compound; space group; method; crystallographic density D_x [g/cc]; formation energy with respect to competing phases [meV per atom]; atomisation energy per atom [eV atom⁻¹]; total DOS at the Fermi energy [per eV per atom]
Ca3Lu2Ge3; P63/mcm; r2SCAN meta-GGA; 5.56; 61; 4.07; 0.15